{"compound": "bare Ru(0001)", "system": "reaction HfI4 → HfI3* + I* at a full inhibitor layer of acetic acid (bound by AcOH → C2H3O2* + ½ H2; 7.6 per nm²), less one molecule per cell,, 1.57 nm² cell", "method": "optB88-vdW//r2SCAN+rVV10", "remark": "not checked against measurements", "reaction energy (from the separated reactants to the adsorbed products) [eV]": -2.01}
{"compound": "Mo(CH2CHCH2)* → Mo(CH2CHCH)* + H* on Mo(110)", "method": "rev-vdW-DF2", "remark": "this method puts whole depositions too far uphill", "reaction energy (each species adsorbed separately) [eV]": -0.23}